Computed values

According to r2SCAN meta-GGA, a neutral Co vacancy in ScCo2C (space group P6222) (36-atom cell) has a mean outward NN displacement Δr around the defect of 0.142 Å and a largest displacement magnitude among host-lattice atoms of 0.205 Å.
According to r2SCAN meta-GGA, a neutral P antisite on the Al site (PAl) (next to 3 As and 1 P) in Al3 As2 Ga1 P2 (space group R3m) (periodic cell with 32 atoms) has a mean outward NN displacement Δr around the defect of 0.034 Å and a largest displacement magnitude among host-lattice atoms of 0.066 Å.
At the r2SCAN meta-GGA level, a neutral P-site vacancy (VP) (next to 1 Al and 3 Ga) in Al1 Ga4 P3 Sb2 (space group Cm) (periodic cell with 30 atoms) shows a mean outward NN displacement Δr around the defect of -0.141 Å and a largest displacement magnitude among host-lattice atoms of 0.565 Å.
According to r2SCAN meta-GGA, a neutral As antisite on the Cr site (AsCr) in As1 Cr1 Te1 (space group P2₁3) (periodic cell with 24 atoms) has a mean outward NN displacement Δr around the defect of 0.111 Å and a largest displacement magnitude among host-lattice atoms of 0.123 Å.
According to r2SCAN meta-GGA, a neutral Li-site vacancy (VLi) in Li1 O6 Pb2 Sc1 (space group R3) (periodic cell with 40 atoms) has a mean outward NN displacement Δr around the defect of 0.110 Å and a largest displacement magnitude among host-lattice atoms of 0.129 Å.
According to r2SCAN meta-GGA, a neutral In antisite on the Sc site (InSc) (site 3 of 6) in In1 N8 Sc6 Y1 (space group R3m) (periodic cell with 48 atoms) has a mean outward NN displacement Δr around the defect of 0.066 Å and a largest displacement magnitude among host-lattice atoms of 0.066 Å.
According to r2SCAN meta-GGA, a neutral F-site vacancy (VF) in F6 Hg2 Nb1 (space group P-31m) (periodic cell with 27 atoms) has a mean outward NN displacement Δr around the defect of 0.796 Å and a largest displacement magnitude among host-lattice atoms of 1.141 Å.
At the r2SCAN meta-GGA level, a neutral Te-site vacancy (VTe) in Cr1 Pd5 Te1 (space group P4/mmm) (periodic cell with 28 atoms) (remark: not the ground state) shows a mean outward NN displacement Δr around the defect of -0.051 Å and a largest displacement magnitude among host-lattice atoms of 0.051 Å.
According to r2SCAN meta-GGA, a neutral In vacancy (site 1 of 4) in In4Ga3P7 (space group Cm) (42-atom cell) has a mean outward NN displacement Δr around the defect of -0.308 Å and a largest displacement magnitude among host-lattice atoms of 0.319 Å.
At the r2SCAN meta-GGA level, a neutral O-site vacancy (VO) in Mn1 O6 Pb1 Te1 (space group P312) (periodic cell with 27 atoms) (remark: not the ground state) shows a mean outward NN displacement Δr around the defect of -0.023 Å and a largest displacement magnitude among host-lattice atoms of 0.255 Å.
According to r2SCAN meta-GGA, a neutral C-site vacancy (VC) (next to 1 Hf, 3 Nb and 2 Ta) in C5 Hf1 Nb2 Ta2 (space group C2/m) (periodic cell with 30 atoms) has a mean outward NN displacement Δr around the defect of 0.096 Å and a largest displacement magnitude among host-lattice atoms of 0.111 Å.
According to r2SCAN meta-GGA, a neutral Al antisite on the Ti site (AlTi) (next to 6 Al, 1 Pt and 7 Ru) in Al3 Pt1 Ru4 Ti2 (space group R3m) (periodic cell with 30 atoms) has a mean outward NN displacement Δr around the defect of -0.005 Å and a largest displacement magnitude among host-lattice atoms of 0.029 Å.
At the r2SCAN meta-GGA level, a neutral Ag antisite on the Si site (AgSi) in Ag2 Si2 Sr1 (space group I4/mmm) (periodic cell with 25 atoms) shows a mean outward NN displacement Δr around the defect of 0.182 Å and a largest displacement magnitude among host-lattice atoms of 0.210 Å.
At the r2SCAN meta-GGA level, a neutral Ir vacancy in HfIr4Al3 (space group P4/mmm) (32-atom cell) shows a mean outward NN displacement Δr around the defect of -0.036 Å and a largest displacement magnitude among host-lattice atoms of 0.105 Å.
According to r2SCAN meta-GGA, a neutral O vacancy (2-fold site) in SnZnGe2O6 (space group R3) (40-atom cell) has a mean outward NN displacement Δr around the defect of 0.144 Å and a largest displacement magnitude among host-lattice atoms of 0.629 Å.
According to r2SCAN meta-GGA, a neutral Ca-site vacancy (VCa) (10-fold site) in Ca3 Rh1 Sr1 (space group P-1) (periodic cell with 30 atoms) (remark: doubtful: a label or description may not fit the structure that was computed) has a mean outward NN displacement Δr around the defect of 0.408 Å.
According to r2SCAN meta-GGA, a neutral Pd-site vacancy (VPd) (6-fold site) in Ca1 Ni2 Pd1 (space group R-3m) (periodic cell with 36 atoms) has a mean outward NN displacement Δr around the defect of 0.021 Å and a largest displacement magnitude among host-lattice atoms of 0.052 Å.
At the r2SCAN meta-GGA level, a neutral Al-site vacancy (VAl) in Al2 Fe1 Mn1 (space group Fm-3m) (periodic cell with 32 atoms) shows a mean outward NN displacement Δr around the defect of -0.334 Å and a largest displacement magnitude among host-lattice atoms of 0.753 Å.
According to r2SCAN meta-GGA, a neutral W-site vacancy (VW) (site 2 of 2) in C4 Si1 Ti2 W1 (space group Pm) (periodic cell with 32 atoms) has a mean outward NN displacement Δr around the defect of 0.100 Å and a largest displacement magnitude among host-lattice atoms of 0.255 Å.
According to r2SCAN meta-GGA, a neutral W antisite on the Ta site (WTa) in C5 Ta2 W3 (space group P-6m2) (periodic cell with 40 atoms) has a mean outward NN displacement Δr around the defect of -0.029 Å and a largest displacement magnitude among host-lattice atoms of 0.035 Å.
At the DFT (PBEsol) level, a neutral S vacancy in UPS (space group P4/nmm) (24-atom cell) shows a mean outward NN displacement Δr around the defect of 0.008 Å and a largest displacement magnitude among host-lattice atoms of 0.120 Å.
At the r2SCAN meta-GGA level, a neutral Ge vacancy in Rb2GeCl4Br2 (space group I4/mmm) (36-atom cell) shows a mean outward NN displacement Δr around the defect of -0.056 Å and a largest displacement magnitude among host-lattice atoms of 1.131 Å.
At the r2SCAN meta-GGA level, a neutral Pb-on-Te antisite (site 1 of 2) in Pb3CdSeTe3 (space group Pmmm) (32-atom cell) shows a mean outward NN displacement Δr around the defect of 0.022 Å and a largest displacement magnitude among host-lattice atoms of 0.166 Å.
At the r2SCAN meta-GGA level, a neutral F-site vacancy (VF) in F6 Nb1 Zn1 (space group P312) (periodic cell with 24 atoms) shows a mean outward NN displacement Δr around the defect of -0.593 Å and a largest displacement magnitude among host-lattice atoms of 1.112 Å.